First-principles data

Q: What does a learned potential (on structures that it relaxed and DFT didn't) give for Zn6Ga10Ge9N26 (P3, #143) (ion: Cu, by: interstitial, directions: 1)?
A: The MLIP migration barrier of interstitial Cu along the lowest-energy path is 5.12 eV.

Q: What does r²SCAN give for Rb2PbTiO4 (R3m, #160)?
A: The crystallographic density Dx is 4.52 g/cc and the cohesive energy is 4.79 eV atom⁻¹.

Task: estimate the r2SCAN+rVV10 result for Y3Zr7Pt7Au3Pb7Sn3 (R3m, #160).
Answer: G-modulus 55 GPa and Young modulus 143 GPa

Q: What does r²SCAN give for Mg2B (P-3m1, #164)?
A: The crystallographic density Dx is 2.07 g/cc, the E_compound − E_competing phases is 22 meV/atom and the total density of states (TDOS) at EF is 0.27 per eV per atom.

Task: estimate the the study of adsorption in BEEF-vdW (on RPBE's structures) result for the (210) surface of MgGaAl (Pnma) (slab: large).
Answer: BEEF-vdW error estimate for E_ads(Cl) 0.19 eV, standard deviation σ_BEEF of the binding energy of adsorbed OH 0.33 eV and Bayesian error estimate (BEEF-vdW) for the difference in chlorine and OH adsorption energies 0.16 eV

Task: estimate the r²SCAN result for the (011) surface of Ag5Au2In5(SO4)12 (P2/m) (remark: perhaps lowered by a distortion).
Answer: surface energy per unit area 0.37 J/m^2

Task: estimate the r2SCAN+rVV10, averaged at 300 K result for ScSbO4 (P-421m, #113).
Answer: average effective mass of holes 1.80 m_0

Task: estimate the HSE06 result for Li2GdScNb20O32 (P1, #1).
Answer: calculated band gap 1.01 eV

Task: estimate the r²SCAN result for a neutral O vacancy in NaSr5Zn6O12 (P21).
Answer: vacancy-induced change in total magnetic moment -2.27 μ_B

Q: What does HSE06 give for TlErZnS3 (R-3m, #166) (remark: 4f levels left out)?
A: The calculated smallest valence-to-conduction band separation at the same k-point is 2.72 eV and the calculated E_gap with SO coupling is 1.88 eV.

Task: estimate the r²SCAN result for Cu31Zn6Ga14 (R3m, #160).
Answer: volume 12.8 Å3/atom

Q: What does r²SCAN give for CsCdAl2As3 (P42/mmc, #131)?
A: The crystallographic density Dx is 4.59 g/cc and the cohesive energy is 3.06 eV atom⁻¹.

Q: What does r²SCAN give for the (010) BeZnSi2As4 surface (Pc, #7)?
A: The surface energy per unit area is 0.85 J/m^2.

Q: What does r²SCAN give for the (102) Mn5GaB2 surface (I4/mcm, #140)?
A: The surface energy per unit area is 1.90 J/m^2.

Task: estimate the r²SCAN result for Ni2Pd5Al8 (R-3m, #166).
Answer: crystallographic density Dx 6.81 g/cc, E_compound − E_competing phases 64 meV/atom, cohesive energy 4.67 eV atom⁻¹ and total density of states (TDOS) at EF 0.36 per eV per atom

Q: What does HSE06 give for Y3CuSiSe7 (P63, #173)?
A: The calculated smallest valence-to-conduction band separation at the same k-point is 2.63 eV, the crystallographic density Dx is 5.49 g/cc and the E_compound − E_competing phases is 2 meV/atom.
As measured, Y3CuSiSe7 (P63) has a density of 5.565 g/cm³ (hexagonal, calculated from X-ray cell).

Q: What does r²SCAN give for Ti3TaC4 (C2/m)?
A: The magnetization M is 0.00 μB/atom.

Task: estimate the r2SCAN+rVV10 result for In4Sb3P (Pmm2, #25).
Answer: formation energy from the elements -0.21 eV atom⁻¹

Q: What does r²SCAN give for GeV2O5 (Cmcm, #63)?
A: The magnetization M is 0.00 μB/atom.

Q: What does r²SCAN give for LiCa3AlAs2Se2 (P2/m, #10)?
A: The electronic part of the relative permittivity at the r²SCAN level is 6.50.

Task: estimate the r²SCAN result for Zr6In2C (Fm-3m, #225).
Answer: crystallographic density Dx 7.04 g/cc, E_compound − E_competing phases 72 meV/atom, cohesive energy 5.61 eV atom⁻¹ and total density of states (TDOS) at EF 0.76 per eV per atom

Task: estimate the r²SCAN result for TiNiGe (Pnma).
Answer: G-modulus 92 GPa and Young modulus 234 GPa

Q: What does HSE06 give for SrMgSi2O6 (C2/c, #15)?
A: The calculated band gap is 6.87 eV.

Q: What does r²SCAN give for Zr2N (I41/amd)?
A: The crystallographic density Dx is 6.62 g/cc, the cohesive energy is 6.76 eV atom⁻¹ and the total density of states (TDOS) at EF is 0.413 per eV per atom.

Task: estimate the r²SCAN result for MoFe6Sb4 (I4/mmm).
Answer: magnetization M 1.49 μB/atom

Task: estimate the r2SCAN+U result for K2LaSb3O10 (P23, #195).
Answer: volume 14.0 Å3/atom

Q: What does r2SCAN+U give for NiPa2O6 (P321, #150)?
A: The volume is 13.4 Å3/atom.

Task: estimate the r²SCAN result for the (10-10) Fe6Sn2B surface (P-62m, #189).
Answer: work function φ 4.45 eV

Q: What does r2SCAN+rVV10 give for CsScHf3N5 (P2/m, #10)?
A: The formation energy from the elements is -1.80 eV atom⁻¹.

Q: What does r²SCAN give for ScZr2Al (I4/mmm, #139)?
A: The volume is 21.2 Å3/atom.

Task: estimate the r2SCAN+rVV10 result for NbPt5Si2 (P4/mcc, #124).
Answer: volume 14.9 Å3/atom

Q: What does r2SCAN+U give for Mn8Sb15O29(AsO4) (Pm, #6)?
A: The G-modulus is 17 GPa and the Young modulus is 46 GPa.